Calculated properties

Within DD-RSH-CAM, a Rh atom occupying a Ge lattice site (Rh_Ge) in ordered GeSe0.75S0.25 in P-1 (at the 2i position of the ordered alloy, a site surrounded by 1 S and 2 Se atoms at 2.53 Å on average) is found to have a distance from the Rh atom to its nearest neighbour, S (charge +1) of 2.39 Å, a displacement of the Rh atom from the lattice site (charge +1) of 0.92 Å, a distance from the Rh atom to its nearest neighbour, S (charge 0) of 2.47 Å, a displacement of the Rh atom from the lattice site (charge 0) of 0.87 Å, a distance from the Rh atom to its nearest neighbour, Se (charge -1) of 2.59 Å and a displacement of the Rh atom from the lattice site (charge -1) of 0.89 Å. A Rh atom occupying a Sb lattice site (Rh_Sb) in stibnite diantimony trisulfide (4c site, 5-fold coordinated by sulfur, average site–S distance 2.70 Å) was studied in DD-RSH-CAM (remark: this charge state isn't settled), where its distance from the Rh atom to its nearest neighbour, S (charge -4) equals 2.32 Å and its displacement of the Rh atom from the lattice site (charge -4) equals 0.43 Å.